Computed values

1. Co3PtSe4S4 (C2/m): HSE density of states within about 0.4 eV of the Fermi level 0.336 states/eV per atom
2. alpha-silver antimony sulfide (C2/c), biaxial ε∥ = +2.4%, (100) plane: HSE06@PBE calculated smallest direct gap 2.322 eV [experiment: unstrained AgSbS2 (miargyrite, C2/c): band gap 1.7 eV]
3. GaAl3P2Sb2 (Amm2), -1% uniaxial strain along [001]: r²SCAN calculated band gap 0.83 eV
4. Sr4Hf3O10 (I4/mmm): r²SCAN volume 14.4 Å³ per atom
5. ScPTe (P4/nmm): LDA volume 20.8 Å³ per atom
6. SnZn4SeTe4 (I4/mmm): PET-MAD-S 1.6 (machine-learned potential) volume 24.2 Å³ per atom
7. CdAl2O4 (cadmium aluminate) (P21/m), biaxial ε∥ = +1%, (001) plane: r²SCAN energy relative to the unstrained cell 1.360 meV/atom, mean in-plane stress, positive in tension 2.790 GPa
8. Ga2InPAs2 (P3m1): HSE calculated smallest direct gap 0.970 eV
9. CaTiPb2O6 (F-43m): SevenNet-l3i5 (machine-learned potential) energy of formation -1.89 eV per atom
10. Ba2Mg4PbSn3 (P-4m2), in the Ba2Mg4GaSn3 lattice: MGGAC density of states within about 0.2 eV of the Fermi level 0.115 states/eV per atom
11. La4Te3 (R-3m): r²SCAN volume 36.5 Å³ per atom
12. ordered Hf0.5Zr0.5B2 (P6/mmm), biaxial ε∥ = -3%, (10-10) plane: LDA density of states within about 0.2 eV of the Fermi level 0.096 states/eV per atom, energy relative to the unstrained cell 38.28 meV/atom, mean in-plane stress, positive in tension -22.22 GPa
13. Hg2Zn5Se7 (I-4m2): MACE-MPA-0+D3(BJ) (machine-learned potential) energy of formation -0.54 eV per atom
14. CFN (I4mm): LDA volume 14.3 Å³ per atom
15. Sr4CrFeO6 (C2/m), +1.6% [001] uniaxial strain, lateral dimensions fixed: LDA net moment 0.00 μB per atom
16. In2Ga2Al3P7 (R3m): PET-MAD-S 1.6 (machine-learned potential) shear modulus (Hill average) 41.71 GPa, Young's modulus (Hill average) 105.5 GPa, elastic constant C11 136.5 GPa, elastic constant C12 46.39 GPa, elastic constant C13 38.06 GPa, elastic constant C33 154.5 GPa